{"compound": "La2Sn2O7", "space_group": "Fd-3m", "system": "temperature: 300, grain: 20", "method": "Boltzmann equation in PET-MAD, on a structure that the potential relaxed and DFT didn't", "direction-averaged κL for 20 nm grains at 300 K from the phonon BTE with an MLIP [W/(m·K)]": 2.43}